Computed values

low-density a-InGaZnO4 model with ρ = 5.53 g·cm⁻³, In atom (bonded to 5 O; to 4 O without the defect; 3.14 Å from the defect) at interstitial H (charge -1; as a hydroxyl; nearest metals In at 2.5 Å, Ga at 2.5 Å, Ga at 2.6 Å, Zn at 2.6 Å and In at 3.1 Å)
functional: r²SCAN
remark: such values missed their lab check, which had only other elements; a learned potential made the glass; metals trap two of the electrons, and in HSE06 such forms are almost never as stable as charge +1; includes a lasting rearrangement of the glass
quadrupole coupling constant C_Q of ¹¹⁵In: -188 MHz
quadrupolar asymmetry parameter ηQ: 0.71